DFT results

At the DFT (r2SCAN) level, an O atom (bonded to 2 In and 2 Ga at 1.88 to 2.39 Å) in amorphous indium gallium zinc oxide with an atomic ratio of In:Ga:Zn = 3:2:1 (quenched structure 4, no defects) (remark: such values missed their lab check; a learned potential made the glass) shows a ¹⁷O quadrupole coupling C_Q (eQV_zz/h) of -2.38 MHz and an asymmetry parameter of the nuclear quadrupole interaction of 0.60.
At the HSE06 on r²SCAN geometries level, an O atom (bonded to 3 In at 2.06 to 2.13 Å) in amorphous indium gallium zinc oxide with an atomic ratio of In:Ga:Zn = 3:1:1 (quenched structure 5, no defects) (remark: such values missed their lab check; a learned potential made the glass) shows a ¹⁷O quadrupole coupling C_Q (eQV_zz/h) of 2.94 MHz.
According to HSE06 on r²SCAN geometries, an O atom (bonded to 2 In and 2 Zn; 3.31 Å from the defect) at an O vacancy (charge +2; the missing O was bonded to 3 Zn; nearest metals Zn at 2.1 Å, Zn at 2.2 Å, Zn at 2.8 Å, Zn at 2.8 Å and Zn at 3.2 Å) in amorphous In-Zn oxide (In:Zn = 1:2) (remark: such values missed their lab check; a learned potential made the glass) has a ¹⁷O quadrupole coupling C_Q (eQV_zz/h) of -2.05 MHz.
At the DFT (r2SCAN) level, an O atom (bonded to 2 In and 1 Ga; 3.33 Å from the defect) at an O vacancy (charge +2; the missing O was bonded to 1 In and 2 Ga; nearest metals Ga at 1.7 Å, Ga at 1.8 Å, In at 2.1 Å, Ga at 2.9 Å and Ga at 3.2 Å) in amorphous oxide of In and Ga in the atomic ratio 1:1 (remark: such values missed their lab check; a learned potential made the glass; includes a lasting rearrangement of the glass) shows a ¹⁷O quadrupole coupling C_Q (eQV_zz/h) of 4.77 MHz and an asymmetry parameter of the nuclear quadrupole interaction of 0.44.
At the HSE06 on r²SCAN geometries level, an O atom (bonded to 2 In and 2 Ga at 1.87 to 2.36 Å) in amorphous oxide of In and Ga in the atomic ratio 1:2 (quenched structure 6, no defects) (remark: such values missed their lab check; a learned potential made the glass) shows a ¹⁷O quadrupole coupling C_Q (eQV_zz/h) of -2.59 MHz.
According to DFT (r2SCAN), an O atom (bonded to 1 In and 2 Ga; 2.80 Å from the defect) at an O vacancy with one H 2.2 Å away (charge -1; as H on metal; the missing O was bonded to 2 In and 1 Zn; the metals nearest to the vacant site are Zn at 1.7 Å, In at 2.0 Å, In at 2.4 Å, Zn at 2.9 Å and Ga at 3.5 Å) in amorphous indium gallium zinc oxide with an atomic ratio of In:Ga:Zn = 2:1:2 (remark: such values missed their lab check; a learned potential made the glass; metals trap two of the electrons, and in HSE06 such forms are almost never as stable as charge +1) has a ¹⁷O quadrupole coupling C_Q (eQV_zz/h) of 5.42 MHz and an asymmetry parameter of the nuclear quadrupole interaction of 0.39.
At the HSE06 on r²SCAN geometries level, an O atom (bonded to 4 Zn; 2.23 Å from the defect) at an O vacancy holding two H (charge +2; as one H on metal and a hydroxyl; the missing O was bonded to 4 Zn; nearest metals Zn at 1.9 Å, Zn at 1.9 Å, Zn at 2.3 Å, Zn at 2.9 Å and Zn at 3.1 Å) in amorphous oxide of Ga and Zn in the atomic ratio 1:5 (remark: such values missed their lab check; a learned potential made the glass) shows a ¹⁷O quadrupole coupling C_Q (eQV_zz/h) of -2.67 MHz.
At the DFT (r2SCAN) level, an O atom (bonded to 1 Ga and 2 Zn; 2.76 Å from the defect) at an O vacancy holding one H (charge -1; as H on metal; the missing O was bonded to 2 In and 1 Ga; nearest metals In at 1.6 Å, Ga at 2.4 Å, In at 2.4 Å, Ga at 2.8 Å and Zn at 3.1 Å) in amorphous indium gallium zinc oxide with an atomic ratio of In:Ga:Zn = 2:3:1 (remark: such values missed their lab check; a learned potential made the glass; metals trap two of the electrons, and in HSE06 such forms are almost never as stable as charge +1) shows a ¹⁷O quadrupole coupling C_Q (eQV_zz/h) of 5.41 MHz and an asymmetry parameter of the nuclear quadrupole interaction of 0.62.
At the HSE06 on r²SCAN geometries level, an O atom (bonded to 3 In at 2.08 to 2.10 Å) in amorphous indium gallium zinc oxide with an atomic ratio of In:Ga:Zn = 10:1:1 (quenched structure 7, no defects) (remark: such values missed their lab check; a learned potential made the glass) shows a ¹⁷O quadrupole coupling C_Q (eQV_zz/h) of 4.71 MHz.
At the HSE06 on r²SCAN geometries level, an O atom (bonded to 1 In and 2 Ga; 1.76 Å from the defect) at interstitial H (charge +1; as a hydroxyl; nearest metals Ga at 2.3 Å, Ga at 2.5 Å, Ga at 2.7 Å, In at 2.9 Å and In at 3.1 Å) in amorphous oxide of In and Ga in the atomic ratio 1:5 (remark: such values missed their lab check; a learned potential made the glass) shows a ¹⁷O quadrupole coupling C_Q (eQV_zz/h) of 4.30 MHz.
According to DFT (r2SCAN), an O atom (bonded to 1 In and 2 Ga; 3.16 Å from the defect) at an O vacancy with one H 2.7 Å away (charge -1; as H on metal; the missing O was bonded to 1 Ga and 2 Zn; the metals nearest to the vacant site are Ga at 1.4 Å, Zn at 1.8 Å, Ga at 2.9 Å, Zn at 3.4 Å and Ga at 3.7 Å) in amorphous InGaZnO4 of low density (5.53 g/cm³) (remark: such values missed their lab check; a learned potential made the glass; metals trap two of the electrons, and in HSE06 such forms are almost never as stable as charge +1) has a ¹⁷O quadrupole coupling C_Q (eQV_zz/h) of 5.55 MHz and an asymmetry parameter of the nuclear quadrupole interaction of 0.23.
According to DFT (r2SCAN), an O atom (bonded to 2 Ga and 1 Zn; 3.83 Å from the defect) at interstitial H (charge +1; as a hydroxyl; nearest metals Ga at 2.4 Å, Zn at 2.5 Å, Zn at 2.5 Å, Zn at 2.7 Å and Zn at 2.7 Å) in amorphous oxide of Ga and Zn in the atomic ratio 1:2 (remark: such values missed their lab check; a learned potential made the glass; includes a lasting rearrangement of the glass) has a ¹⁷O quadrupole coupling C_Q (eQV_zz/h) of 4.91 MHz and an asymmetry parameter of the nuclear quadrupole interaction of 0.52.
At the DFT (r2SCAN) level, an O atom (bonded to 4 In at 2.10 to 2.33 Å) (the lower in coupling of 2 such) in glassy In₂O₃ (quenched structure 5, no defects) (remark: such values missed their lab check; a learned potential made the glass) shows a ¹⁷O quadrupole coupling C_Q (eQV_zz/h) of -3.40 MHz and an asymmetry parameter of the nuclear quadrupole interaction of 0.59.
According to HSE06 on r²SCAN geometries, an O atom (bonded to 2 In and 1 Ga; to 1 In and 2 Ga without the defect; 1.51 Å from the defect) at an O vacancy (charge +2; the missing O was bonded to 1 In and 2 Ga; nearest metals Ga at 2.1 Å, In at 2.1 Å, Ga at 2.6 Å, Ga at 3.0 Å and In at 3.5 Å) in amorphous indium gallium zinc oxide with an atomic ratio of In:Ga:Zn = 1:4:1 (remark: such values missed their lab check; a learned potential made the glass) has a ¹⁷O quadrupole coupling C_Q (eQV_zz/h) of 5.16 MHz.
According to LAK on r²SCAN geometries, an O atom (bonded to 2 In and 2 Zn; 3.41 Å from the defect) at interstitial H (charge -1; as a hydroxyl; nearest metals In at 2.5 Å, In at 2.5 Å, In at 2.7 Å, Zn at 2.8 Å and In at 2.9 Å) in amorphous oxide of In and Zn in the atomic ratio 1:1 (remark: such values missed their lab check; a learned potential made the glass; it may ionize in a larger cell; metals trap two of the electrons, and in HSE06 such forms are almost never as stable as charge +1) has a ¹⁷O quadrupole coupling C_Q (eQV_zz/h) of 4.25 MHz.
At the HSE06 on r²SCAN geometries level, an O atom (bonded to 3 In and 1 Zn at 1.99 to 2.22 Å) in amorphous oxide of In and Zn in the atomic ratio 2:1 (quenched structure 3, no defects) (remark: such values missed their lab check; a learned potential made the glass) shows a ¹⁷O quadrupole coupling C_Q (eQV_zz/h) of 2.20 MHz.